At the r2SCAN-D4//ωB97X-D3(BJ) level, the gas-phase DEA reaction FeF2(CO)4 + e⁻ → FeF(CO)4⁻ + F (remark: not checked against measurements; the double hybrid and the other functionals disagree; a ground state's spin is unsure) shows a thermochemical onset at 0 K of 0.63 eV. According to PBE0-D3(BJ)//ωB97X-D3(BJ), the gas-phase dissociative ionization e⁻ + InMe2(dmae) → InMe(dmae)⁺ + CH3 + 2 e⁻ (dmae: 2-dimethylaminoethoxo) (remark: not checked against measurements) has a thermochemical onset at 0 K of 8.11 eV. According to CCSD(T)//ωB97X-D3(BJ), the gas-phase ion-pair formation e⁻ + IrF4 → IrF3⁺ + F⁻ + e⁻ (remark: not checked against measurements; includes a large, rough spin-orbit shift; a ground state's spin is unsure) has a thermochemical onset at 0 K of 11.28 eV. According to r2SCAN-D4//ωB97X-D3(BJ), the gas-phase ion-pair formation e⁻ + MoCl4(NCMe)2 → MoCl4(NCMe)⁻ + MeCN⁺ + e⁻ (NCMe: acetonitrile) (remark: not checked against measurements) has a thermochemical onset at 0 K of 10.00 eV. According to B2GP-PLYP-D3(BJ)//ωB97X-D3(BJ), the gas-phase dissociative electron attachment e⁻ + iPr-fmd → (CH3)2CHNCHNC(CH3)2⁻ + H (parent molecule: the neutral radical of the N,N'-diisopropylformamidinato ligand) (remark: not checked against measurements) has a thermochemical onset at 0 K of 1.40 eV. At the B2GP-PLYP-D3(BJ)//ωB97X-D3(BJ) level, the gas-phase dissociative electron attachment e⁻ + SnMe(OH) → SnMe⁻ + OH (remark: not checked against measurements) shows a thermochemical onset at 0 K of 3.10 eV. According to B2GP-PLYP-D3(BJ)//ωB97X-D3(BJ), the gas-phase dissociative electron attachment e⁻ + SiF2(OtBu) → SiF2 + OtBu⁻ (remark: not checked against measurements) has a thermochemical onset at 0 K of 1.22 eV. According to CCSD(T)//ωB97X-D3(BJ), the gas-phase dissociative ionization e⁻ + OEt → MeCHO + H⁺ + 2 e⁻ (parent molecule: ethoxyl radical) (remark: not checked against measurements; a structure keeps a stray imaginary mode) has a thermochemical onset at 0 K of 14.24 eV. At the B2GP-PLYP-D3(BJ)//ωB97X-D3(BJ) level, the gas-phase DEA pathway from IrCl(PF3)2 to the fragment anion PF3⁻ and its neutral counterpart IrCl(PF3) (remark: not checked against measurements; includes a large, rough spin-orbit shift) shows a thermochemical onset at 0 K of 3.25 eV. At the CCSD(T)//ωB97X-D3(BJ) level, the gas-phase dissociative ionization e⁻ + CH2FCHF → CHF=CHF + H⁺ + 2 e⁻ (parent molecule: 1,2-difluoroethyl radical) (remark: not checked against measurements) shows a thermochemical onset at 0 K of 15.19 eV. At the ωB97M-V//ωB97X-D3(BJ) level, the gas-phase dissociative ionization e⁻ + ClF2 → ClF + F⁺ + 2 e⁻ (remark: not checked against measurements) shows a thermochemical onset at 0 K of 18.17 eV. According to PBE0-D3(BJ)//ωB97X-D3(BJ), the gas-phase dissociative electron attachment e⁻ + Co(C2Me2)(CO)(NO) → Co(C2Me2)(CO) + NO⁻ (C2Me2: 2-butyne) (remark: not checked against measurements) has a thermochemical onset at 0 K of 1.91 eV. According to PBE0-D3(BJ)//ωB97X-D3(BJ), the gas-phase dissociative electron attachment e⁻ + InH3(C2H4) → InH2(C2H4) + H⁻ (remark: not checked against measurements) has a thermochemical onset at 0 K of 2.19 eV. At the ωB97M-V//ωB97X-D3(BJ) level, the gas-phase dissociative electron attachment e⁻ + WF3Cl2 → WF2Cl2 + F⁻ (remark: not checked against measurements) shows a thermochemical onset at 0 K of 1.42 eV. At the CCSD(T)//ωB97X-D3(BJ) level, the gas-phase dissociative ionization e⁻ + V(O)Me2 → V(O)Me⁺ + CH3 + 2 e⁻ (remark: not checked against measurements; some of this molecule's thresholds have a large triples correction) shows a thermochemical onset at 0 K of 10.32 eV. At the ωB97M-V//ωB97X-D3(BJ) level, the gas-phase dissociative ionization e⁻ + Me-amd → CH3NCNCH3 + CH3⁺ + 2 e⁻ (parent molecule: the neutral radical of the N,N'-dimethylacetamidinato ligand) (remark: not checked against measurements) shows a thermochemical onset at 0 K of 10.89 eV. At the B2GP-PLYP-D3(BJ)//ωB97X-D3(BJ) level, the gas-phase dissociative ionization e⁻ + ZrCl3(NEtMe) → ZrCl2(NEtMe) + Cl⁺ + 2 e⁻ (remark: not checked against measurements) shows a thermochemical onset at 0 K of 17.98 eV. At the CCSD(T)//ωB97X-D3(BJ) level, HCl(g) + e⁻ → Cl⁻(g) + H(g) (remark: not checked against measurements) shows a thermochemical onset at 0 K of 0.84 eV. At the ωB97M-V//ωB97X-D3(BJ) level, the gas-phase dissociative electron attachment e⁻ + SnCl(NMe2) → SnCl⁻ + NMe2 (remark: not checked against measurements) shows a thermochemical onset at 0 K of 1.42 eV. According to CCSD(T)//ωB97X-D3(BJ), the gas-phase dissociative ionization e⁻ + AlPhCl2 → AlPhCl + Cl⁺ + 2 e⁻ (remark: not checked against measurements) has a thermochemical onset at 0 K of 18.04 eV. At the ωB97M-V//ωB97X-D3(BJ) level, the gas-phase dissociative ionization e⁻ + Ru(CO)4(CNMe) → Ru(CO)4⁺ + CNMe + 2 e⁻ (CNMe: methyl isocyanide) (remark: not checked against measurements; far from the other functionals) shows a thermochemical onset at 0 K of 8.70 eV. At the B2GP-PLYP-D3(BJ)//ωB97X-D3(BJ) level, the gas-phase dissociative ionization e⁻ + HfCl4(py) → HfCl4⁺ + pyridine + 2 e⁻ (py: pyridine) (remark: not checked against measurements) shows a thermochemical onset at 0 K of 12.53 eV. At the ωB97M-V//ωB97X-D3(BJ) level, the gas-phase dissociative electron attachment e⁻ + FeCpCl → FeCp + Cl⁻ (remark: not checked against measurements; a ground state's spin is unsure) shows a thermochemical onset at 0 K of 1.32 eV. At the r2SCAN-D4//ωB97X-D3(BJ) level, the dipolar dissociation (DD) channel e⁻ + CH3CF=CH2 → F⁻ + [CH3CCH2]⁺ + e⁻ (gas phase) (parent molecule: 2-fluoropropene) (remark: not checked against measurements) shows a thermochemical onset at 0 K of 9.43 eV.